Relaxed structures from a DFT study of these cases:
- C on Ga's site with added H near the interface of Al2O3 on cation-terminated In0.5Ga0.5As(001)
- C on Ga's site near the interface of Al2O3 on cation-terminated In0.5Ga0.5As(001)

They can include metastable forms and reference structures, such as a clean host or a free molecule. Learned potentials proposed many of the starting structures, and made any amorphous part.

A periodic cell (Al58As48CGa27H3In28O98, charge +2), relaxed in r2SCAN:
263
Lattice="11.849 0 0 0 11.7451 0 0.4268 0.5867 31.418" pbc="T T T"
In 6.545 5.638 0.029
In 0.49 0.113 0.072
Ga 9.109 3.135 0.107
O 7.928 10.613 0.139
Ga 2.679 3.319 0.246
In 11.453 6.601 0.279
In 6.17 0.055 0.482
Ga 2.931 9.164 0.868
Ga 9.01 9.282 0.863
As 4.415 4.733 1.53
As 7.687 1.805 1.686
As 10.288 4.703 1.672
As 1.722 1.662 1.833
As 1.579 7.454 1.843
As 7.572 7.467 1.757
As 10.592 10.774 1.906
As 4.458 10.612 2.021
In 0.084 3.204 3.125
In 5.958 3.263 3.091
Ga 9.069 0.356 3.248
Ga 3.142 6.069 3.204
Ga 8.919 6.064 3.251
In 6.035 8.947 3.299
In 0.12 9.099 3.332
Ga 3.047 0.336 3.402
As 1.733 4.606 4.65
As 7.69 10.509 4.643
As 4.504 1.781 4.733
As 10.366 1.825 4.746
As 7.565 4.617 4.713
As 10.338 7.55 4.695
As 4.384 7.568 4.759
As 1.732 10.529 4.81
In 6.096 0.23 6.124
In 0.135 6.09 6.119
In 0.091 0.281 6.188
Ga 3.079 3.188 6.174
Ga 8.969 3.218 6.199
In 6.027 6.115 6.197
Ga 9.002 9.038 6.158
Ga 3.074 9.059 6.237
As 1.696 7.556 7.645
As 4.494 10.534 7.634
As 10.345 10.516 7.643
As 1.724 1.721 7.672
As 7.65 1.701 7.656
As 4.438 4.633 7.664
As 10.363 4.673 7.657
As 7.645 7.579 7.68
Ga 3.132 0.243 9.086
Ga 9.006 0.239 9.118
In 6.06 3.175 9.111
In 11.921 3.162 9.117
Ga 3.069 6.096 9.084
In 11.914 9.004 9.082
In 6.043 9.058 9.124
Ga 9.016 6.112 9.159
As 1.741 10.457 10.471
As 4.505 1.697 10.605
As 10.357 1.67 10.638
As 1.679 4.661 10.552
As 4.462 7.525 10.558
As 7.637 10.533 10.617
As 7.673 4.585 10.651
As 10.366 7.585 10.68
Ga 3.081 3.203 11.932
Ga 3.029 8.961 11.933
In 0.209 11.916 11.954
In 6.085 0.236 12.133
In 6.107 6.135 12.053
In 11.967 6.06 12.114
Ga 8.95 9.071 12.093
Ga 9.02 3.109 12.174
As 1.752 1.727 13.373
As 4.401 4.687 13.421
As 4.368 10.434 13.354
As 10.453 10.554 13.534
As 10.383 4.573 13.623
As 1.7 7.587 13.552
As 7.671 7.585 13.628
As 7.598 1.689 13.817
Ga 3.056 11.938 14.735
In 11.757 2.738 14.931
Ga 3.063 6.072 14.913
In 5.957 9.121 14.893
In 5.862 3.258 14.975
In 11.814 8.896 15.018
Ga 9.021 6.033 15.074
As 10.284 0.344 15.508
C 8.385 0.905 15.551
As 1.728 4.41 16.237
As 1.574 10.638 16.216
As 7.481 10.939 16.236
As 4.443 1.458 16.284
As 4.471 7.556 16.449
As 7.61 4.529 16.503
As 10.371 7.423 16.685
Ga 8.636 2.281 17.109
Ga 2.823 9.014 17.52
Ga 8.852 9.256 17.485
H 10.117 2.396 17.605
Ga 3.079 2.874 17.63
In 6.463 6.498 17.804
In 0.613 5.948 17.948
O 1.489 7.862 18.208
In 5.84 11.919 18.156
O 7.394 8.299 18.28
O 1.667 2.072 18.634
In 1.269 11.746 18.562
O 7.681 1.622 18.783
O 4.369 3.347 18.912
H 7.046 2.332 19.021
O 2.811 10.2 19.046
O 8.742 10.27 19.128
O 3.424 6.049 19.499
O 4.295 0.704 19.618
O 0.72 4.712 19.706
Al 7.241 9.342 19.73
O 5.695 10.225 19.673
Al 4.625 4.858 19.762
O 6.123 5.858 19.782
Al 0.976 8.424 19.762
O 11.326 9.315 19.809
Al 1.166 3.017 20.047
Al 10.198 10.73 20.146
O 11.769 11.733 20.109
Al 4.045 10.784 20.209
Al 4.409 2.279 20.566
O 11.899 7.133 20.638
O 6.354 2.302 20.746
Al 8.063 1.52 20.805
O 11.496 2.565 20.799
O 2.347 8.376 20.893
Al 3.179 6.851 20.988
O 9.606 0.566 21.058
O 2.627 2.989 21.062
Al 0.509 5.578 21.231
O 7.233 8.247 21.156
O 8.622 3.152 21.448
O 4.799 4.044 21.355
Al 6.247 6.741 21.357
Al 10.914 8.468 21.455
O 9.539 9.709 21.499
Al 11.476 0.929 21.697
O 3.247 10.648 21.838
Al 10.341 3.351 21.932
Al 6.72 3.726 21.881
O 7.359 11.954 21.888
O 2.174 5.696 21.95
O 4.612 6.974 21.984
O 4.364 1.224 22.152
O 10.979 4.994 22.187
O 6.966 5.462 22.349
O 1.312 0.98 22.408
Al 3.096 4.121 22.43
Al 2.181 9.284 22.446
O 9.852 7.466 22.483
Al 8.437 8.622 22.534
O 0.357 9.157 22.497
Al 6.006 1.035 22.68
Al 9.023 11.472 22.798
Al 2.921 12.14 22.851
O 10.888 11.495 23.043
O 11.055 2.345 23.215
O 6.564 2.668 23.291
Al 10.291 6.087 23.489
O 1.628 3.8 23.592
O 2.889 8.12 23.608
O 4.194 4.777 23.683
O 8.521 10.005 23.718
Al 1.112 2.107 23.818
Al 3.827 6.585 23.824
O 7.586 7.715 23.835
Al 11.857 10.3 23.847
O 8.87 1.192 23.9
Al 7.284 6.007 24.048
O 1.838 10.374 24.066
O 8.975 5.203 24.222
O 6.219 0.461 24.396
O 2.86 1.341 24.366
O 11.777 6.407 24.416
Al 7.379 1.798 24.588
Al 1.201 5.15 24.735
O 5.307 6.817 24.746
Al 10.342 1.687 24.884
Al 2.429 9.001 25.089
Al 8.176 8.953 25.134
O 12.126 1.457 25.219
Al 5.061 4.672 25.248
O 6.824 4.776 25.224
O 2.659 5.971 25.241
O 11.039 9.583 25.224
O 6.367 9.552 25.412
O 9.486 7.58 25.545
Al 8.573 4.157 25.703
Al 11.425 7.804 25.711
O 10.276 3.374 25.756
Al 3.733 1.483 25.914
Al 5.417 8.164 25.921
Al 6.109 11.229 25.89
O 7.871 2.533 26.05
O 4.665 3.043 25.965
O 9.764 0.51 26.245
O 1.266 8.34 26.201
O 3.749 8.766 26.206
O 1.062 4.322 26.3
O 4.599 11.812 26.546
O 8.612 9.714 26.714
Al 10.302 10.525 26.71
Al 0.765 1.06 26.841
O 4.557 5.373 26.906
Al 2.648 5.117 27.031
O 11.164 6.582 27.041
O 2.418 1.5 27.13
Al 11.443 3.679 27.088
Al 9.398 6.665 27.058
O 6.611 7.472 27.083
O 12.111 11.187 27.058
O 8.751 5.051 27.247
O 6.975 12.071 27.221
Al 8.491 1.289 27.368
Al 2.627 8.114 27.598
Al 4.887 3.675 27.744
O 11.566 2.078 27.856
O 1.941 6.471 27.974
Al 5.631 6.34 28.137
Al 7.656 8.842 28.059
O 3.131 3.82 28.209
O 10.847 9.453 28.207
Al 12.131 6.219 28.446
O 4.199 7.574 28.394
O 6.078 9.715 28.441
Al 5.448 12.117 28.384
O 4.938 2.1 28.468
O 8.818 2.674 28.527
O 6.296 4.624 28.473
O 8.89 7.471 28.475
Al 0.388 10.42 28.616
Al 8.04 4.228 28.726
O 11.778 4.505 28.682
O 1.988 9.539 28.682
Al 3.105 1.963 28.772
O 9.275 12.052 28.804
Al 10.598 1.411 29.232
O 3.739 11.912 29.162
Al 5.214 8.573 29.438
Al 10.021 8.48 29.471
O 8.465 9.511 29.533
O 11.458 7.19 29.682
O 11.783 11.776 29.719
O 6.208 7.121 29.751
Al 3.046 10.481 29.773
Al 8.118 11.173 29.799
O 6.556 12.034 29.849
O 1.735 2.141 29.919
Al 0.655 3.549 30.029
O 8.346 4.75 30.442
O 10.909 2.684 30.566
O 4.197 9.381 30.59
H 4.141 3.27 30.681
O 1.506 4.661 31.078
O 10.488 8.816 31.19
O 2.156 10.773 31.26

A periodic cell (Al58As48CGa27H3In28O98, charge +2), relaxed in r2SCAN:
263
Lattice="11.849 0 0 0 11.7451 0 0.4268 0.5867 31.418" pbc="T T T"
In 6.537 5.645 0.013
In 0.518 0.08 0.1
Ga 9.089 3.117 0.079
O 7.901 10.565 0.147
Ga 2.683 3.317 0.248
In 11.431 6.589 0.263
In 6.153 0.029 0.478
Ga 2.95 9.127 0.871
Ga 8.999 9.253 0.873
As 4.411 4.737 1.514
As 10.272 4.686 1.649
As 7.674 1.789 1.656
As 1.724 1.663 1.837
As 1.566 7.434 1.825
As 7.555 7.453 1.761
As 10.579 10.76 1.892
As 4.447 10.601 2.023
In 0.075 3.209 3.114
In 5.957 3.256 3.065
Ga 9.054 0.352 3.228
Ga 3.129 6.064 3.192
Ga 8.913 6.051 3.238
In 6.029 8.945 3.301
In 0.119 9.094 3.313
Ga 3.042 0.333 3.402
As 1.723 4.614 4.64
As 7.674 10.518 4.637
As 4.504 1.786 4.714
As 10.346 1.827 4.717
As 7.555 4.61 4.69
As 4.363 7.572 4.743
As 10.33 7.552 4.668
As 1.716 10.531 4.792
In 6.072 0.231 6.128
In 0.134 6.119 6.106
Ga 8.996 9.041 6.131
In 11.928 0.299 6.157
Ga 3.086 3.2 6.152
Ga 8.961 3.22 6.178
In 6.014 6.114 6.164
Ga 3.054 9.068 6.225
As 1.723 1.737 7.628
As 7.622 1.727 7.635
As 4.422 4.659 7.649
As 10.372 4.679 7.617
As 7.631 7.58 7.632
As 4.442 10.549 7.637
As 10.344 10.527 7.601
As 1.685 7.583 7.651
Ga 3.072 0.269 9.097
Ga 8.996 0.253 9.052
In 0.143 3.229 9.077
In 6.033 3.202 9.104
Ga 3.065 6.125 9.091
Ga 9.014 6.115 9.096
In 6.004 9.038 9.069
In 11.92 9.065 9.079
As 10.402 1.716 10.506
As 7.593 10.547 10.493
As 4.421 1.759 10.593
As 7.668 4.625 10.603
As 1.712 4.699 10.598
As 4.445 7.545 10.573
As 10.362 7.583 10.591
As 1.674 10.535 10.554
Ga 3.01 9.002 11.945
Ga 8.903 9.054 11.923
In 6.048 0.278 11.989
In 11.969 0.299 12.028
Ga 9.071 3.117 12.019
Ga 3.093 3.261 12.052
In 6.078 6.111 12.059
In 11.965 6.131 12.096
As 4.362 10.527 13.325
As 10.198 10.577 13.368
As 7.789 1.542 13.531
As 1.664 1.843 13.525
As 10.303 4.678 13.542
As 7.642 7.647 13.519
As 4.581 4.583 13.582
As 1.694 7.655 13.569
C 8.968 11.816 14.4
In 5.963 9.172 14.822
Ga 3.059 11.994 14.757
Ga 3.225 6.186 14.922
H 9.677 0.672 14.971
In 11.955 3.356 15.045
In 11.71 9.018 14.993
Ga 8.99 6.194 15.056
In 6.315 3.25 15.197
As 7.885 10.872 15.825
As 1.522 10.733 16.17
As 4.611 1.444 16.282
As 1.948 4.673 16.419
As 4.543 7.723 16.502
As 10.515 7.37 16.642
As 7.906 4.741 16.707
As 10.6 2.024 17.033
Ga 9.068 9.178 17.324
Ga 2.822 9.161 17.432
Ga 8.856 0.46 17.633
Ga 3.14 2.839 17.606
In 6.621 6.709 17.822
In 0.549 0.437 18.123
H 10.439 3.042 18.128
O 1.461 8.11 18.222
In 5.75 0.45 18.427
O 7.58 8.588 18.395
O 9.73 10.68 18.367
In 1.175 6.062 18.455
O 1.75 2.083 18.63
O 4.326 3.339 18.946
O 7.71 0.913 19.007
O 2.716 10.144 19.128
O 3.175 6.003 19.541
O 4.152 0.733 19.734
Al 4.513 4.871 19.744
O 5.926 5.947 19.708
Al 1.305 9.087 19.671
O 5.672 10.31 19.726
O 0.732 4.503 19.804
Al 7.195 9.349 19.971
Al 1.208 2.857 20.109
O 11.411 9.254 20.117
Al 10.242 10.665 20.091
O 11.858 11.65 20.068
Al 3.964 10.795 20.242
Al 4.364 2.295 20.647
O 12.082 6.864 20.553
Al 7.986 1.411 20.739
O 6.284 2.229 20.799
O 11.495 2.45 20.836
O 8.794 9.696 20.802
O 2.312 8.405 20.977
O 9.612 0.474 21.053
Al 2.971 6.808 21.075
O 2.619 2.903 21.162
O 6.957 8.113 21.224
O 4.744 4.066 21.347
Al 0.47 5.346 21.314
O 8.589 3.043 21.427
Al 6.065 6.616 21.364
Al 11.28 8.116 21.448
Al 11.49 0.8 21.657
Al 6.757 3.654 21.876
O 3.242 10.632 21.897
Al 10.297 3.233 21.957
O 4.446 6.829 22.004
O 7.345 11.954 21.957
O 2.105 5.597 22.065
O 4.336 1.237 22.245
O 10.876 4.906 22.232
O 6.908 5.4 22.331
O 9.883 7.501 22.328
Al 8.368 8.551 22.339
O 1.282 0.902 22.452
Al 3.081 4.058 22.497
Al 2.228 9.26 22.55
Al 5.99 1.051 22.698
O 0.417 8.943 22.663
Al 8.982 11.505 22.769
O 10.874 11.287 22.885
Al 2.909 12.121 22.897
O 11.018 2.254 23.255
O 6.58 2.662 23.331
Al 10.205 6.111 23.491
O 8.627 9.911 23.508
O 1.583 3.728 23.629
O 4.185 4.69 23.747
O 2.949 8.103 23.674
Al 1.055 2.042 23.841
O 7.668 7.664 23.766
Al 3.819 6.519 23.859
Al 11.849 10.214 23.854
O 8.883 1.115 23.956
Al 7.187 5.999 24.042
O 1.834 10.344 24.109
O 8.912 5.187 24.209
O 2.817 1.292 24.419
O 11.746 6.376 24.376
O 6.205 12.19 24.42
Al 7.381 1.753 24.609
Al 1.162 5.111 24.73
O 5.367 6.83 24.652
Al 10.316 1.68 24.956
Al 8.25 8.924 25.008
Al 2.452 8.981 25.136
O 12.09 1.394 25.25
O 6.799 4.743 25.235
O 2.622 5.941 25.23
O 11.033 9.562 25.247
Al 5.069 4.505 25.264
O 6.415 9.536 25.327
O 9.532 7.53 25.466
Al 8.546 4.147 25.696
Al 11.447 7.768 25.693
O 10.268 3.371 25.774
Al 3.721 1.401 25.944
Al 5.454 8.156 25.85
Al 6.125 11.188 25.899
O 7.885 2.509 26.046
O 4.685 2.931 26.006
O 1.275 8.309 26.218
O 3.783 8.715 26.23
O 9.76 0.492 26.304
O 1.044 4.293 26.308
O 8.623 9.672 26.628
O 4.601 11.739 26.567
Al 10.304 10.5 26.717
Al 0.761 1.022 26.866
O 4.541 5.315 26.858
Al 2.635 5.076 27.019
Al 9.402 6.647 27.01
O 11.168 6.554 27.023
O 6.592 7.446 27.042
Al 11.433 3.652 27.111
O 12.124 11.147 27.072
O 2.413 1.452 27.159
O 8.724 5.053 27.231
O 6.98 12.044 27.23
Al 8.478 1.289 27.411
Al 2.641 8.06 27.619
Al 4.873 3.631 27.773
O 11.56 2.046 27.875
O 1.936 6.427 27.972
Al 7.644 8.827 27.993
Al 5.615 6.32 28.105
O 3.12 3.784 28.208
O 10.832 9.441 28.207
Al 12.122 6.193 28.441
O 4.191 7.51 28.424
O 8.887 7.469 28.412
O 6.048 9.69 28.37
Al 5.438 12.065 28.389
O 4.931 2.058 28.502
O 8.734 2.686 28.53
O 6.261 4.616 28.475
Al 0.399 10.367 28.621
Al 8.009 4.244 28.719
O 11.764 4.483 28.694
O 1.994 9.484 28.694
Al 3.1 1.922 28.796
O 9.275 12.069 28.861
O 3.725 11.873 29.17
Al 10.659 1.338 29.273
Al 5.226 8.55 29.414
Al 9.992 8.461 29.449
O 8.438 9.5 29.475
O 6.249 7.12 29.711
O 11.443 7.179 29.662
O 11.818 11.72 29.735
Al 3.047 10.438 29.782
Al 8.113 11.152 29.81
O 1.723 2.113 29.931
O 6.537 11.975 29.853
Al 0.65 3.527 30.041
O 8.337 4.766 30.431
O 10.907 2.653 30.566
O 4.22 9.353 30.584
H 4.129 3.25 30.678
O 1.504 4.647 31.075
O 10.447 8.788 31.17
O 2.163 10.73 31.268

A periodic cell (Al58As48CGa27H3In28O98, charge +1, net moment 1 μB), relaxed in r2SCAN:
263
Lattice="11.849 0 0 0 11.7451 0 0.4268 0.5867 31.418" pbc="T T T"
In 6.531 5.626 0.031
In 0.465 0.114 0.067
Ga 9.097 3.129 0.111
O 7.898 10.599 0.131
Ga 2.665 3.31 0.25
In 11.436 6.587 0.276
In 6.143 0.046 0.469
Ga 2.907 9.163 0.863
Ga 8.981 9.267 0.855
As 4.391 4.723 1.524
As 7.659 1.793 1.674
As 10.265 4.695 1.673
As 1.687 1.657 1.831
As 1.555 7.45 1.833
As 7.544 7.457 1.756
As 10.56 10.759 1.897
As 4.432 10.607 2.018
In 0.047 3.188 3.139
In 5.923 3.241 3.088
Ga 9.027 0.332 3.241
Ga 3.106 6.056 3.2
Ga 8.886 6.051 3.254
In 6.001 8.933 3.301
In 0.082 9.082 3.33
Ga 3.006 0.322 3.401
As 7.645 10.495 4.649
As 4.459 1.766 4.73
As 10.317 1.796 4.735
As 1.696 4.597 4.65
As 7.525 4.596 4.701
As 10.302 7.534 4.695
As 4.343 7.553 4.75
As 1.69 10.512 4.803
In 6.029 0.201 6.138
In 0.09 6.071 6.132
In 11.887 0.255 6.189
Ga 3.034 3.17 6.182
Ga 8.915 3.18 6.189
In 5.98 6.089 6.19
Ga 3.028 9.038 6.237
Ga 8.959 9.017 6.164
As 10.319 4.616 7.632
As 1.653 7.544 7.647
As 10.297 10.496 7.646
As 1.666 1.701 7.664
As 7.581 1.682 7.653
As 4.394 4.614 7.667
As 7.594 7.547 7.661
As 4.418 10.513 7.651
Ga 3.034 0.219 9.113
Ga 8.926 0.211 9.119
In 5.993 3.144 9.137
In 11.864 3.122 9.134
Ga 3.022 6.077 9.092
Ga 8.972 6.053 9.119
In 5.996 9.033 9.114
In 11.881 8.999 9.099
As 1.63 4.628 10.549
As 1.625 10.491 10.545
As 10.304 1.618 10.638
As 4.409 1.673 10.615
As 7.635 4.554 10.646
As 4.405 7.518 10.555
As 10.324 7.499 10.597
As 7.608 10.461 10.597
Ga 2.959 8.965 11.928
Ga 2.96 3.148 11.981
In 6.057 6.106 12.035
In 11.926 6.053 12.092
Ga 9.046 9.026 12.056
In 11.802 11.778 12.121
In 6.019 11.918 12.068
Ga 9.009 3.084 12.169
As 1.561 1.702 13.421
As 4.325 4.687 13.395
As 4.301 10.437 13.353
As 1.623 7.618 13.54
As 10.367 4.567 13.628
As 7.639 7.559 13.56
As 10.06 10.555 13.63
As 7.487 1.639 13.749
Ga 2.962 11.95 14.726
In 5.976 9.14 14.832
Ga 3.113 6.207 14.889
In 11.656 8.982 14.898
In 5.805 3.272 14.954
Ga 8.963 6.033 15.038
In 11.965 3.096 15.116
C 7.89 0.934 15.523
As 1.484 10.623 16.163
As 7.476 10.908 16.188
As 4.401 1.451 16.252
As 1.929 4.612 16.326
As 4.489 7.653 16.431
As 7.583 4.514 16.478
As 10.358 7.418 16.642
Ga 8.556 2.177 16.93
As 10.898 1.916 17.244
Ga 2.771 9.07 17.478
Ga 8.857 9.229 17.513
Ga 3.145 2.901 17.643
In 6.44 6.507 17.771
In 0.566 6.022 17.966
H 11.045 3.149 18.107
In 5.813 11.892 18.114
O 1.506 7.891 18.216
O 7.381 8.3 18.277
In 1.086 11.858 18.437
O 1.777 2.107 18.68
O 7.709 1.621 18.763
H 7.087 2.354 18.935
O 4.444 3.358 18.921
O 2.68 10.229 19.04
O 8.722 10.271 19.142
O 3.469 6.063 19.509
O 4.323 0.707 19.615
O 5.622 10.182 19.647
O 0.751 4.74 19.71
Al 7.197 9.352 19.715
Al 4.671 4.875 19.769
O 6.162 5.883 19.774
Al 1.041 8.538 19.752
O 11.312 9.318 19.778
Al 1.216 3.052 20.06
Al 10.204 10.743 20.143
Al 3.973 10.79 20.165
O 11.802 11.704 20.153
Al 4.443 2.288 20.555
O 11.97 7.184 20.629
Al 8.086 1.526 20.763
O 6.377 2.283 20.776
O 11.539 2.575 20.792
O 2.401 8.414 20.903
O 9.63 0.589 21.044
Al 3.214 6.88 20.984
O 2.67 3.027 21.076
Al 0.551 5.621 21.221
O 7.249 8.274 21.154
O 8.65 3.167 21.418
O 4.853 4.064 21.358
Al 6.275 6.76 21.351
Al 10.942 8.485 21.43
O 9.572 9.741 21.516
Al 11.502 0.935 21.686
O 3.241 10.69 21.835
Al 10.37 3.368 21.908
Al 6.755 3.739 21.869
O 7.392 11.955 21.868
O 2.212 5.729 21.959
O 4.643 6.994 21.992
O 4.386 1.265 22.15
O 11.012 5.016 22.161
O 7.007 5.479 22.335
O 1.329 1.013 22.408
Al 3.131 4.147 22.434
O 9.874 7.48 22.461
Al 8.459 8.643 22.523
O 0.376 9.187 22.48
Al 2.202 9.317 22.454
Al 6.044 1.076 22.629
Al 2.947 0.446 22.828
Al 9.039 11.483 22.782
O 10.903 11.527 23.058
O 11.069 2.377 23.21
O 6.601 2.698 23.289
Al 10.321 6.098 23.46
O 1.648 3.825 23.589
O 2.906 8.145 23.615
O 4.218 4.803 23.684
O 8.531 10.019 23.718
Al 1.123 2.134 23.813
Al 3.842 6.61 23.813
O 7.602 7.726 23.823
Al 11.866 10.314 23.841
O 8.883 1.203 23.891
Al 7.34 6.012 24.026
O 1.836 10.383 24.082
O 9.014 5.209 24.207
O 6.23 0.48 24.364
O 2.874 1.37 24.358
O 11.792 6.425 24.407
Al 7.392 1.808 24.576
Al 1.217 5.168 24.73
O 5.3 6.833 24.766
Al 10.358 1.693 24.864
Al 2.433 9.016 25.096
Al 8.18 8.963 25.126
O 12.14 1.476 25.213
Al 5.086 4.723 25.248
O 6.854 4.81 25.218
O 2.671 5.986 25.244
O 11.045 9.589 25.216
O 6.37 9.565 25.406
O 9.488 7.589 25.544
O 10.285 3.378 25.749
Al 8.591 4.164 25.694
Al 11.43 7.814 25.706
Al 3.746 1.514 25.901
Al 5.416 8.182 25.929
Al 6.112 11.251 25.856
O 7.876 2.545 26.042
O 4.68 3.076 25.956
O 9.775 0.518 26.234
O 1.27 8.346 26.205
O 3.75 8.79 26.218
O 1.069 4.337 26.295
O 4.607 11.835 26.525
O 8.617 9.722 26.707
Al 10.306 10.533 26.7
Al 0.775 1.07 26.833
O 4.568 5.393 26.914
Al 2.658 5.133 27.025
O 11.171 6.59 27.034
O 2.427 1.519 27.118
Al 11.452 3.685 27.078
Al 9.405 6.671 27.053
O 6.613 7.489 27.088
O 12.119 11.197 27.051
O 8.767 5.053 27.242
O 6.978 12.078 27.198
Al 8.496 1.292 27.35
Al 2.629 8.125 27.601
Al 4.896 3.689 27.734
O 11.572 2.085 27.849
O 1.947 6.48 27.975
Al 7.659 8.851 28.05
Al 5.637 6.352 28.14
O 3.14 3.834 28.203
O 10.851 9.46 28.2
Al 12.136 6.223 28.439
O 4.201 7.587 28.397
O 6.083 9.724 28.445
Al 5.449 12.126 28.362
O 4.942 2.11 28.452
O 8.84 2.676 28.517
O 6.31 4.631 28.466
O 8.892 7.474 28.469
Al 12.236 10.432 28.612
Al 8.053 4.229 28.718
O 11.779 4.51 28.674
O 1.987 9.55 28.681
Al 3.109 1.977 28.764
O 9.267 12.054 28.792
O 3.742 11.921 29.146
Al 10.581 1.428 29.215
Al 5.216 8.583 29.441
Al 10.022 8.484 29.463
O 8.47 9.517 29.522
O 11.461 7.196 29.674
O 11.768 11.786 29.71
O 6.205 7.127 29.756
Al 3.046 10.495 29.768
Al 8.109 11.177 29.788
O 6.553 12.047 29.831
O 1.731 2.144 29.904
Al 0.649 3.549 30.021
O 8.343 4.745 30.437
O 10.902 2.687 30.559
O 4.192 9.393 30.588
H 4.12 3.242 30.686
O 1.498 4.66 31.071
O 10.467 8.801 31.188
O 2.146 10.784 31.248
